Computed values

an isolated pair of neutral H and Sn atoms (lowest electronic state found, spin-unrestricted) was studied in scalar-relativistic PBE0 (remark: unlike r2SCAN's), where its net number of unpaired spins (0.8 Å apart) equals 1.

Within scalar-relativistic r2SCAN, an isolated Y⁰–Os⁰ atom pair (lowest unrestricted SCF solution located) is found to have a net number of unpaired spins (1.5 Å apart) of 1, a net number of unpaired spins (1.6 Å apart) of 1, a net number of unpaired spins (1.8 Å apart) of 1 and a net number of unpaired spins (2 Å apart) of 1.

Within scalar-relativistic Hartree-Fock, an isolated pair of neutral Ga and Lu atoms (lowest electronic state found, spin-unrestricted) (remark: unlike r2SCAN's) is found to have a net number of unpaired spins (0.9 Å apart) of 4, a net number of unpaired spins (1 Å apart) of 4, a net number of unpaired spins (1.1 Å apart) of 4, a net number of unpaired spins (1.2 Å apart) of 2, a net number of unpaired spins (1.3 Å apart) of 2 and a net number of unpaired spins (1.4 Å apart) of 2.

Within scalar-relativistic CCSD(T), an isolated pair of neutral Mg and Co atoms (lowest electronic state found, spin-unrestricted) (remark: unlike r2SCAN's) is found to have a net number of unpaired spins (1.6 Å apart) of 3.

Within scalar-relativistic r2SCAN, an isolated C⁰–Pb⁰ atom pair (lowest unrestricted SCF solution located) is found to have a net number of unpaired spins (0.5 Å apart) of 0.00, a net number of unpaired spins (0.6 Å apart) of 0.00, a net number of unpaired spins (0.7 Å apart) of 0.00, a net number of unpaired spins (0.8 Å apart) of 0.00, a net number of unpaired spins (0.9 Å apart) of 0.00 and a net number of unpaired spins (1 Å apart) of 0.00.

Within scalar-relativistic MP2, an isolated pair of neutral Sn and Ta atoms (lowest electronic state found, spin-unrestricted) (remark: unlike r2SCAN's) is found to have a net number of unpaired spins (2.4 Å apart) of 5.

an isolated pair of neutral Mo and Pd atoms (lowest electronic state found, spin-unrestricted) was studied in scalar-relativistic PBE0 (remark: unlike r2SCAN's), where its net number of unpaired spins (0.5 Å apart) equals 4 and its net number of unpaired spins (1.6 Å apart) equals 2.

Within scalar-relativistic CCSD(T), an isolated Na⁰–Re⁰ atom pair (lowest unrestricted SCF solution located) (remark: unlike r2SCAN's) is found to have a net number of unpaired spins (2.6 Å apart) of 6.